DFT results

Mg2Ta2Ir3 (R-3m), neutral point defect V_Ir (14-fold site), 28 atoms per supercell
functional: DFT-r2SCAN
average nearest-neighbor outward relaxation at the defect site: -0.034 angstrom
largest displacement of a host atom: 0.068 angstrom

Fe2CoPd9 (P4/mmm), Zn substituting for Co, 1 in 4
functional: vdW-DF2
electronic density of states near the Fermi level (within about 0.4 eV): 1.090 states/eV per atom
spin polarization ratio near the Fermi energy: -48.36 %
net spin magnetic moment per cell: 41.37 μB
largest local magnetic moment (spin contribution): 3.117 μB

Mg5NiO6 (C2/m)
functional: optPBE-vdW
largest local magnetic moment (spin contribution): 1.537 μB

Ca2BiF(001) surface (P4/nmm), 8.8 Å thick layer
functional: HSE06+BSE
ground-state direct-exciton binding energy: 0.410 eV